Calculated properties

When cubic perovskite cesium tin iodide (-0.8% uniaxial strain along [001]) is calculated with PBE, the strain-induced change in total energy is 0.369 meV/atom and the longitudinal stress in uniaxial tension (+) or compression (−) is -0.293 GPa. When In3GaTe2Se2 (P3m1) (+0.5% biaxial strain in the (0001) plane) is calculated with PET-OMAD-S+D3(BJ) (machine-learned potential), the strain-induced change in total energy is 0.366 meV/atom and the ⟨σ∥⟩ (tension positive) is 0.387 GPa. When K2BaSi4 (Ima2, orthorhombic) (+1.5% biaxial strain in the (001) plane, other dimensions held) is calculated with PBE, the strain-induced change in total energy is 1.919 meV/atom and the ⟨σ∥⟩ (tension positive) is 0.632 GPa. When Al6P5As (P3m1, trigonal) (+2% biaxial strain in the (0001) plane, other dimensions held) is calculated with PBEsol, the strain-induced change in total energy is 10.17 meV/atom and the ⟨σ∥⟩ (tension positive) is 3.819 GPa. When ordered AlP0.25As0.75 (P-43m, cubic) (+2% uniaxial strain along [001]) is calculated with r2SCAN, the strain-induced change in total energy is 2.354 meV/atom and the longitudinal stress in uniaxial tension (+) or compression (−) is 1.750 GPa. We ran PBEsol on Mg2ZnO3 (C2/m, monoclinic) (-1% biaxial strain in the (001) plane) and found that its strain-induced change in total energy is 2.146 meV/atom and its ⟨σ∥⟩ (tension positive) is -3.408 GPa. We ran LDA on ordered SnS0.75Se1.25 (Cm, monoclinic) (-4.5% biaxial strain in the (010) plane) and found that its strain-induced change in total energy is 28.14 meV/atom and its ⟨σ∥⟩ (tension positive) is -4.379 GPa. We ran Stillinger-Weber (force field) on Zn3S2Se (Cm) (-2.4% uniaxial strain along [100], other dimensions held) and found that its strain-induced change in total energy is 5.042 meV/atom and its longitudinal stress in uniaxial tension (+) or compression (−) is -3.231 GPa. When ordered ZnTe0.75S0.25 (P-43m, cubic) (-0.8% biaxial strain in the (001) plane) is calculated with PET-OMAD-S (machine-learned potential), the strain-induced change in total energy is 0.688 meV/atom and the ⟨σ∥⟩ (tension positive) is -0.549 GPa. We ran PBE on NbMoN2 (P-3m1, trigonal) (+3% uniaxial strain along [0001], other dimensions held) (remark: doubtful) and found that its strain-induced change in total energy is 20.99 meV/atom. We ran PW91 on a sheet of gallium(II) sulfide (+1.6% uniaxial strain along a shortest lattice vector) and found that its strain-induced change in total energy is 1.495 meV/atom and its uniaxial membrane stress (negative in compression) is 1.107 N/m. When ordered Ba0.5Sr0.5Mg2Bi2 (P-3m1, trigonal) (+2.4% uniaxial strain along [1-100], other dimensions held) is calculated with MACE-MPA-0+D3(BJ) (machine-learned potential), the strain-induced change in total energy is 3.948 meV/atom and the longitudinal stress in uniaxial tension (+) or compression (−) is 1.598 GPa. We ran MACE-MPA-0 (machine-learned potential) on Zr4AgCu (C2/m, monoclinic) (+1.5% biaxial strain in the (010) plane) and found that its strain-induced change in total energy is 4.363 meV/atom and its ⟨σ∥⟩ (tension positive) is 2.254 GPa. When TiPtPd2Si4 (Pm, monoclinic) (+2.25% shear strain between [010] and [001]) is calculated with PET-OMAD-S (machine-learned potential), the strain-induced change in total energy is 1.759 meV/atom and the shear stress σs is 1.676 GPa. We ran MACE-MPA-0 (machine-learned potential) on YSc4AlN6 (P4mm, tetragonal) (+1% biaxial strain in the (001) plane) and found that its strain-induced change in total energy is 2.397 meV/atom and its ⟨σ∥⟩ (tension positive) is 3.251 GPa. When rutile titanium dioxide (-2% uniaxial strain along [100]) is calculated with PBEsol, the strain-induced change in total energy is 1.761 meV/atom and the longitudinal stress in uniaxial tension (+) or compression (−) is -2.606 GPa.